Computed values

Q: What does DD-RSH-CAM with spin-orbit coupling give for SrCa(O2)2 [C2]?
A: The calculated DD-RSH-CAM direct–fundamental gap difference E_g,dir − E_g is 0.53 eV.

Q: What does DD-RSH-CAM with spin-orbit coupling give for InAl₂N₃ [P6₃mc]?
A: The calculated DD-RSH-CAM direct–fundamental gap difference E_g,dir − E_g is 0.00 eV.

Task: estimate the DD-RSH-CAM with spin-orbit coupling result for Th₃AsN₃ [R3̄].
Answer: calculated DD-RSH-CAM direct–fundamental gap difference E_g,dir − E_g 0.06 eV

Q: What does DD-RSH-CAM with spin-orbit coupling give for Tl₃TaS₄ [I4̄3m]?
A: The calculated DD-RSH-CAM direct–fundamental gap difference E_g,dir − E_g is 0.25 eV.

Q: What does DD-RSH-CAM with spin-orbit coupling give for zincblende cadmium(II) sulfide [F4̄3m]?
A: The calculated DD-RSH-CAM direct–fundamental gap difference E_g,dir − E_g is 0.00 eV.

Task: estimate the DD-RSH-CAM with spin-orbit coupling result for CsHS3 [P21].
Answer: calculated DD-RSH-CAM direct–fundamental gap difference E_g,dir − E_g 0.28 eV

Q: What does DD-RSH-CAM with spin-orbit coupling give for wurtz-stannite Cu₂CdSiS₄?
A: The calculated DD-RSH-CAM direct–fundamental gap difference E_g,dir − E_g is 0.00 eV.

Q: What does DD-RSH-CAM give for Li2C6N9H2Cl [P1]?
A: The calculated DD-RSH-CAM direct–fundamental gap difference E_g,dir − E_g is 0.03 eV.

Q: What does DD-RSH-CAM with spin-orbit coupling give for Bi3TaO7 [P-1]?
A: The calculated DD-RSH-CAM direct–fundamental gap difference E_g,dir − E_g is 0.20 eV.

Q: What does DD-RSH-CAM with spin-orbit coupling give for Al2Te4O11 [P21/c]?
A: The calculated DD-RSH-CAM direct–fundamental gap difference E_g,dir − E_g is 0.07 eV.

Q: What does DD-RSH-CAM with spin-orbit coupling give for AgCd2AlO4 [I-42m]?
A: The calculated DD-RSH-CAM direct–fundamental gap difference E_g,dir − E_g is 0.44 eV.

Q: What does DD-RSH-CAM give for BeAl2SiN4 [I-42m]?
A: The calculated DD-RSH-CAM direct–fundamental gap difference E_g,dir − E_g is 0.00 eV.

Task: estimate the DD-RSH-CAM with spin-orbit coupling result for scandium tellurate [P2₁2₁2₁].
Answer: calculated DD-RSH-CAM direct–fundamental gap difference E_g,dir − E_g 0.02 eV

Task: estimate the DD-RSH-CAM with spin-orbit coupling result for zircon-type bismuth orthovanadate.
Answer: calculated DD-RSH-CAM direct–fundamental gap difference E_g,dir − E_g 0.00 eV

Q: What does DD-RSH-CAM with spin-orbit coupling give for CsPaO3 [Pm-3m]?
A: The calculated DD-RSH-CAM direct–fundamental gap difference E_g,dir − E_g is 0.35 eV.

Task: estimate the DD-RSH-CAM with spin-orbit coupling result for high-temperature lanthanum orthoborate.
Answer: calculated DD-RSH-CAM direct–fundamental gap difference E_g,dir − E_g 0.33 eV